optB88-vdW run on coloradoite (mercury telluride), (110) surface, 4.7 Å thick finished: electron affinity = 3.74 eV [observed: HgTe (F-43m): electron affinity 5.5 eV]
r2SCAN run on SrPd2P2 (I4/mmm) finished: density of states within about 0.2 eV of the Fermi energy = 0.361 states/eV per atom
r2SCAN run on Mg₃Se₂S (Cmc2₁, no. 36) finished: CBM effective mass = 0.23 m0
PBE run on CdZnSSe(112̄0) surface (P3m1, no. 156), 6.1 Å thick finished: electron affinity = 3.94 eV
PBEsol run on Ba3Sr2Ta2Nb2O15 (P3m1) (remark: doubtful: the cell and its end members may not have kept one structure) finished: ΔE_mix vs. P3̄m1 Ba₅Ta₂Nb₂O₁₅ and P3̄m1 Sr₅Ta₂Nb₂O₁₅ = 8.264 meV/atom
AM05 run on ordered Mg₀.₈Cd₀.₂Se(112̄0) surface (R3m, no. 160), 6.4 Å thick finished: computed smallest direct gap = 2.445 eV
GW (G0W0@PBE) run on TaNbCl8 (C2) finished: computed electronic band gap = 2.36 eV
SCAN run on CaPd₂Ge₂ (I4/mmm, no. 139) finished: density of states within about 0.4 eV of the Fermi energy = 0.484 states/eV per atom